Computed values

tetragonal Cr₄NbV₃ (P4/mmm) / DFT-r2SCAN / mean Bader basin volume (Nb): 15.9 Å³ / mean Bader basin volume (V): 11.8 Å³ / mean Bader basin volume (Cr): 14.1 Å³
tetragonal CaMg₄Pd₅ (P4/mmm) / DFT-r2SCAN / mean Bader basin volume (Ca): 13.2 Å³ / mean Bader basin volume (Mg): 5.6 Å³ / mean Bader basin volume (Pd): 26.4 Å³
orthorhombic O₄PdSr₂ (Pbam) / DFT-r2SCAN / mean Bader basin volume (Sr): 16.4 Å³ / mean Bader basin volume (Pd): 12.3 Å³ / mean Bader basin volume (O): 13.5 Å³
tetragonal Ge₂Rh₅Sc₂Zn (P4/mbm) / DFT-r2SCAN / mean Bader basin volume (Sc): 10.7 Å³ / mean Bader basin volume (Rh): 18.9 Å³ / mean Bader basin volume (Zn): 12.8 Å³ / mean Bader basin volume (Ge): 13.0 Å³
cubic GeLa₆Mg₂₃ (Fm3̄m) / DFT-r2SCAN / mean Bader basin volume (La): 29.3 Å³ / mean Bader basin volume (Mg): 25.1 Å³ / mean Bader basin volume (Ge): 35.6 Å³
perovskite CaO₃Rh (Pnma) / DFT-r2SCAN / mean Bader basin volume (Ca): 10.8 Å³ / mean Bader basin volume (Rh): 10.9 Å³ / mean Bader basin volume (O): 11.5 Å³
orthorhombic Ag₅La₆Sn (Immm) / DFT-r2SCAN / mean Bader basin volume (La): 25.1 Å³ / mean Bader basin volume (Ag): 30.6 Å³ / mean Bader basin volume (Sn): 36.9 Å³
hexagonal AlAu₃La (P6₃/mmc) / DFT-r2SCAN / mean Bader basin volume (La): 21.2 Å³ / mean Bader basin volume (Au): 26.5 Å³ / mean Bader basin volume (Al): 6.5 Å³
orthorhombic AuGaOY₄ (Cmcm) / DFT-r2SCAN / mean Bader basin volume (Y): 17.1 Å³ / mean Bader basin volume (Au): 40.2 Å³ / mean Bader basin volume (Ga): 37.7 Å³ / mean Bader basin volume (O): 13.2 Å³
monoclinic MnMo₂S₂Se₄ (Cc) / r²SCAN+rVV10 / mean Bader basin volume (Mn): 9.5 Å³ / mean Bader basin volume (Mo): 13.8 Å³ / mean Bader basin volume (Se): 23.8 Å³ / mean Bader basin volume (S): 22.4 Å³
rhombohedral Al₂CoCr₃S₈ (R3m) / DFT-r2SCAN / mean Bader basin volume (Co): 13.8 Å³ / mean Bader basin volume (Al): 5.1 Å³ / mean Bader basin volume (Cr): 9.6 Å³ / mean Bader basin volume (S): 24.1 Å³
orthorhombic ClH₄Rb (Pmmn) / DFT-r2SCAN / mean Bader basin volume (Rb): 28.7 Å³ / mean Bader basin volume (H): 9.0 Å³ / mean Bader basin volume (Cl): 38.3 Å³
rhombohedral Cr₂H₆In₃O₁₄Rb (R3̄m) / DFT-r2SCAN / mean Bader basin volume (Rb): 23.4 Å³ / mean Bader basin volume (In): 11.5 Å³ / mean Bader basin volume (Cr): 7.3 Å³ / mean Bader basin volume (O): 16.7 Å³ / mean Bader basin volume (H): 2.2 Å³
CrHf2S4 (C2/m) / DFT-r2SCAN / mean Bader basin volume (Cr): 11.2 Å³ / mean Bader basin volume (Hf): 12.7 Å³ / mean Bader basin volume (S): 24.2 Å³
cubic Ca₆MnO₈ (Fm3̄m) / r²SCAN+U / mean Bader basin volume (Ca): 11.8 Å³ / mean Bader basin volume (Mn): 7.1 Å³ / mean Bader basin volume (O): 15.9 Å³
trigonal O₈S₂TlV (P3̄) / r²SCAN+U / mean Bader basin volume (Tl): 30.4 Å³ / mean Bader basin volume (V): 7.9 Å³ / mean Bader basin volume (S): 3.5 Å³ / mean Bader basin volume (O): 15.1 Å³